DFT results

Calculations on LiY3SiSe7 (space group P63, No. 173) with r2SCAN+rVV10 yield a crystal density of 5.20 g/cm^3, an energy relative to the most stable decomposition products of -5 meV atom⁻¹ and a cohesion energy of 4.90 eV atom⁻¹.